Calculated properties

HSE06 hybrid DFT run on a regular Si-Si bond with added H near the interface of SiO2 on Si0.5Ge0.5(001) strained to Si, 1.6 Å into the Si0.5Ge0.5 from interface 1 (remark: one site in one model; its depth differs with its charge; not checked against measurements) finished: binding energy Eb referenced to an isolated H atom, positive for a bound state, with the defect charge unchanged at 0 = 0.95 eV, Eb vs. free H atom (EF = Ev + Eg/2 in Si0.5Ge0.5, > 0 if bound) = 1.00 eV, Eb vs. free H atom (EF = Ec of Si0.5Ge0.5, > 0 if bound) = 1.37 eV
r2SCAN meta-GGA run on amorphous mixed oxide of indium, gallium and zinc in the atomic proportions 2:1:1, O atom (bonded to 2 In and 1 Ga; 2.85 Å from the defect) at an O vacancy (charge 0; the missing O was bonded to 1 In, 2 Ga and 1 Zn; nearest metals Ga at 1.6 Å, Ga at 1.6 Å, In at 2.2 Å, Zn at 2.4 Å and In at 3.7 Å) (remark: not checked against measurements; a learned potential made the glass; with the core hole its sign may differ) finished: initial-state O 1s core-level binding energy shift relative to the O average in the defect-free film = -0.35 eV, initial-state ΔBE(O 1s) vs. the same atom without the defect = 0.10 eV
BEEF-vdW on rescaled rev-vdW-DF2 geometries run on substitutional Ir at a site 1.2 Å below the Rh(110) surface (remark: the same calculation in rev-vdW-DF2 missed its lab check on pure metals) finished: energy to replace one rhodium atom with iridium using the elemental solids as reservoirs = -0.07 eV, energy of segregation from the corresponding site 5.2 Å deep to this site (negative if favorable) = -0.03 eV
HISS run on interstitial O near the interface of SiO2 on the polar faces of 4H-SiC, 2.2 Å into the 4H-SiC from interface 2, the C face, (000-1), of 4H-SiC against SiO2, bonded to 3 Si at charge +2, bonded to 1 C + 2 Si at charge -2 (remark: one site in one model; a metastable level in HSE06; involves a charge that breaks a bond of the interface's own; the same calculation in HSE06 missed its lab check) finished: 0/-1 CTL referenced to the 4H-SiC VBM = 3.29 eV, -1/-2 CTL referenced to the 4H-SiC VBM = 3.44 eV
r2SCAN meta-GGA run on amorphous In-Zn oxide (In:Zn = 5:1), O atom (bonded to 4 In; 3.94 Å from the defect) at interstitial H (charge +1; as a hydroxyl; nearest metals Zn at 2.3 Å, In at 2.4 Å, In at 2.4 Å, In at 2.6 Å and In at 3.7 Å) (remark: not checked against measurements; a learned potential made the glass; without the cell's charged background, about 0.2 eV higher per unit of positive charge; with the core hole its sign may differ) finished: initial-state O 1s core-level binding energy shift relative to the O average in the defect-free film = 0.16 eV, initial-state ΔBE(O 1s) vs. the same atom without the defect = 0.02 eV
LAK on r2SCAN geometries run on In-Ga-O in the amorphous phase (In:Ga at. ratio 3:1), O atom (bonded to 2 In and 1 Ga; 3.27 Å from the defect) at interstitial H (charge -1; as a hydroxyl; nearest metals Ga at 2.3 Å, In at 2.7 Å, In at 2.8 Å, In at 2.9 Å and In at 3.1 Å) (remark: such values missed their lab check; a learned potential made the glass; metals trap two of the electrons, and in HSE06 such forms are almost never as stable as charge +1; includes a lasting rearrangement of the glass) finished: NQCC C_Q for ¹⁷O = 5.61 MHz
r2SCAN+rVV10 run on α-cristobalite SiO2(101) with 4.9 single silanols per nm², gain peak (mostly the wag of CH2 bonded to C and N) in the infrared difference spectrum (after less before, reacting groups only, field normal to the surface, 20 cm-1 line width) of the step O-H* + Hf(NEt2)4 → O-Hf(NEt2)3* + HNEt2, 1.6 nm² cell (remark: not checked against measurements; the product may have lower forms) finished: IR intensity gain per cell, expressed as a single line of equal peak height = 25 km/mol
HSE06 on r2SCAN geometries run on amorphous mixed oxide of indium, gallium and zinc in the atomic proportions 1:2:1, O atom (bonded to 2 Ga and 1 Zn; 3.36 Å from the defect) at an O vacancy (charge +2; the missing O was bonded to 1 In, 1 Ga and 1 Zn; nearest metals Zn at 2.5 Å, In at 2.8 Å, Ga at 2.9 Å, Ga at 3.2 Å and Zn at 3.3 Å) (remark: such values missed their lab check; a learned potential made the glass) finished: NQCC C_Q for ¹⁷O = 4.72 MHz
collision-limit rate theory on ωB97M-V//ωB97X-D3(BJ) run on gas-phase proton-transfer reaction TiH(CH3)Cl2 + H2 → TiH2(CH3)Cl + HCl (remark: this method missed its lab check on rates; no saddle was found, and the real rate may be far lower) finished: log10 of an upper limit on the reaction probability per collision at 100 °C in the high-pressure limit = -25.4, log10 of an upper limit on the reaction probability per collision at 200 °C in the high-pressure limit = -19.9, log10 of an upper limit on the reaction probability per collision at 300 °C in the high-pressure limit = -16.3, log10 of an upper limit on the reaction probability per collision at 400 °C in the high-pressure limit = -13.8
r2SCAN meta-GGA run on vacancy-compensated La-doped ZrO2 in the antipolar Pbca structure, 12.5% La on cation sites, 3.12% V_O on O sites, epitaxially strained to the (111) plane of the polar phase at 0% biaxial strain, in its own lowest-energy orientation, single Zr28La4O62 SQS (remark: not checked against measurements; the polar phase is strongly distorted) finished: energy referenced to the polar Pca21 film = 3.3 meV per formula unit
rev-vdW-DF2 run on bare Ag(111), ordered monolayer of the sulfonic acid C10H5F17O3S (R-SO3H → RSO3* + ½ H2, R = 1H,1H,2H,2H-perfluorodecyl), 2.78 molecules per nm², 1 per cell (remark: this kind of calculation missed its lab check) finished: film thickness from the topmost atom of the uncoated substrate to the topmost atom of the monolayer, ignoring hydrogen = 13.2 Å
HSE06 ΔSCF on r2SCAN+rVV10 geometries run on TiO2(101) (anatase, clean surface), F atom (in ClF2; bonded to Cl; F-Cl 1.73 Å) of reacted ClF3 (split into ClF2 (on O) and F (on Ti)), adsorption density 0.86 nm⁻² (remark: its lab check passed, but had no case like this; other products may be lower) finished: BE(F 1s) relative to E_vac of the surface prior to adsorption (single-line experimental calibration) = 689.79 eV
harmonic transition-state theory on rev-vdW-DF2 run on the reaction Ni(CH2CHCH2)2* → Ni(CH2CHCH2)(CH2CHCH)* + H* on Ni/Si-terminated NiSi(111) precovered with 5.2 Cl per nm², 1.16 nm² cell (remark: this method missed its lab check on clean surfaces' barriers; the barrier may be too high, as the path starts above the reactants' lowest state; the layer rearranges into a higher form than its reference, and a lower one may exist; the search may have missed a lower arrangement of the layer; may be too fast, as any rise to the separated fragments isn't counted) finished: log10 of the reactive sticking coefficient at 300 °C, neglecting site blocking by the layer = -1.8
optB86b-vdW on r2SCAN geometries run on ZrC [Fm-3m], Si migration by the interstitial mechanism (remark: not checked against measurements) finished: activation energy for migration in three dimensions = 2.09 eV, formation energy of the highest transition state for Si migration, referenced to bulk Si = 7.09 eV
rev-vdW-DF2 run on pristine Mo(110), band of the antisymmetric Mo-C stretch of C bonded to Co, three Mo and O (the higher in wavenumber of 2 such; one mode per cell) at the reacting site after the step CoCp(CO)2 → Co(C5H5)(CO)* + CO*, 1.1 nm² surface cell (remark: the product may have lower forms) finished: average length of the stretching bonds = 2.129 Å
HSE06 on r2SCAN geometries run on Ga-Zn-O in the amorphous phase (Ga:Zn at. ratio 2:1), O atom (bonded to 1 Ga and 3 Zn; 3.91 Å from the defect) at interstitial H (charge +1; as a hydroxyl; nearest metals Zn at 2.3 Å, Ga at 2.4 Å, Zn at 2.5 Å, Ga at 2.7 Å and Ga at 3.2 Å) (remark: such values missed their lab check; a learned potential made the glass; includes a lasting rearrangement of the glass) finished: NQCC C_Q for ¹⁷O = 1.77 MHz
DD-r2SCAN run on HfZrO4 [Pc], N on O's site, on the O site with 2 Hf + 1 Zr neighbours at a mean 2.11 Å, net spin 0 μB at charge +1 and 1 μB at charge 0 (remark: a lower electronic state was found; one charge is never the lowest (negative U); one vibration describes it poorly; from an extrapolated curve; such values missed their lab check) finished: Huang–Rhys factor in charge state 0, starting from the geometry of charge state +1 = 120
ωB97M-V//ωB97X-D3(BJ) run on gaseous Mn(CF3)(CO)3, name: tricarbonyl(trifluoromethyl)manganese (remark: not checked against measurements) finished: adiabatic EA = 1.98 eV
ωB97M-V//ωB97X-D3(BJ) run on initial complex formed between RuF5 and HBr in the gas phase before protolytic cleavage to RuBrF4 and HF, multiplicity = 4 (remark: not checked against measurements) finished: ΔH_298 with respect to the isolated reactants = -75.4 kJ/mol
r2SCAN with half a core hole run on In-Ga-O in the amorphous phase (In:Ga at. ratio 1:5), O atom (neighbours Ga at 1.82 Å (which has 4 O), In at 2.12 Å (6 O), In at 2.20 Å (6 O)), non-defective cell, melt-quench realization 7, spectrum broadened by 1 eV, photon energies calibrated using the experimental ZnO peak (remark: not checked against measurements; a learned potential made the glass) finished: absolute height of the 1st of 4 peaks in the oxygen K-edge absorption spectrum = 0.95 Mb, peak absorption cross section at the oxygen K edge (2nd peak out of 4) = 1.03 Mb, oxygen K-edge X-ray absorption cross section at peak 3 of 4 = 0.96 Mb, O K-edge absorption cross section at the 4th of 4 peaks = 0.48 Mb
LDA on rescaled PBEsol geometries run on Co [Fm-3m], step along [010] on the (100) surface, unreconstructed, one layer high, from the vicinal (301) surface with terraces 5.2 Å wide (remark: the same calculation in r2SCAN+rVV10 missed its lab check) finished: step formation energy E_step per unit cell along the step = 414 meV, step energy per unit length = 120.7 meV/Å
r2SCAN meta-GGA run on Ge segregant at the N-terminated Ru(0001)/TiN(111) coincidence interface, solute occupying the most compressed Ru site, one per 1.01 nm², surface cells matched 16:13, rotated by 13.9°, TiN strained 0.3% and 0.3% (remark: not checked against measurements; an idealized interface, with no sites tried inside the TiN) finished: segregation energy relative to a substitutional site in bulk Ru (negative = favorable segregation) = 0.05 eV
r2SCAN+rVV10 run on Y/Ta co-doped orthorhombic Pbcn Hf0.5Zr0.5O2 with 6.25% Y and 6.25% Ta on the cation sites, epitaxially strained to the (001) plane of the polar phase at -2% biaxial strain, in its own lowest-energy orientation, single Hf14Zr14Y2Ta2O64 SQS (remark: not checked against measurements) finished: smallest pseudocubic lattice constant = 4.949 Å, bpc (apc ≤ bpc ≤ cpc) = 5.150 Å, longest pseudocubic axis = 5.722 Å
PBEsol on r2SCAN+rVV10 geometries run on substrate-free HfO2 film 5 cation layers thick, cut parallel to the (211) plane of the antipolar Pbca crystal, both surfaces with 4 × (2 F in place of one O) per 89 Å² cell each, indexed to a 10.0 Å × 5.2 Å × 5.0 Å cell (remark: not checked against measurements) finished: surface energy (mean of both faces, relative to the crystal and free HF and H2O at 0 K) = -0.10 J/m^2, E_form referenced to monoclinic P21/c bulk and free molecular HF and H2O at 0 K = 12.8 meV per cation, bulk energy of the parent phase with respect to monoclinic P21/c bulk = 42.3 meV per cation, surface reaction energy for HF on the bare film, per O swapped for 2 F with H2O eliminated (negative if downhill) = -1.959 eV, absolute electrostatic potential energy difference between the vacuum regions on either side of the slab = 0.00 eV